## orthorhombic Sc3CrC4 (space group No. 71)
DFT-r2SCAN results
shear modulus: 135 GPa
Young's modulus: 321 GPa

## MgAl2Sb2Se4 (space group P-3m1)
vdW-DF3-opt2 results
density: 4.40 g/cm³
energy above competing phases: 55 meV/atom